We ran SevenNet-l3i5+D3(BJ) (machine-learned potential) on In5GaAs6 (Cm) and found that its G_VRH is 22.21 GPa, its VRH Young's modulus is 58.82 GPa, its Poisson's ratio (Voigt–Reuss–Hill average) is 0.324, its Vickers hardness (empirical model) is 3.354 GPa, its polycrystalline P-wave velocity is 3.947 km/s and its v_t (polycrystal) is 2.014 km/s.
We ran PBE on Li2PdH2 (Fmmm, no. 69) (remark: doubtful: it relaxed to a cell whose proportions differ from the given one's by over 8%) and found that its G_VRH is 30.22 GPa, its VRH Young's modulus is 74.37 GPa, its c11 is 74.01 GPa, its c12 is 32.32 GPa, its c13 is 21.83 GPa and its c33 is 118.2 GPa.
We ran PET-OMat-S (machine-learned potential) on Pb6S5Se (C2/m, no. 12) and found that its G_VRH is 25.31 GPa and its VRH Young's modulus is 64.73 GPa.
We ran PET-OMat-S (machine-learned potential) on L12 AlCu3 and found that its G_VRH is 46.47 GPa, its VRH Young's modulus is 123.5 GPa, its alloy formation energy referenced to the Fm-3m phases of aluminum and copper is -183.6 meV per atom, its Poisson's ratio (Voigt–Reuss–Hill average) is 0.329, its polycrystalline P-wave velocity is 5.003 km/s and its v_t (polycrystal) is 2.527 km/s. Experimentally, AlCu3 (bcc, Im-3m) has a Young's modulus of 81.4 GPa (polycrystal, 873 K).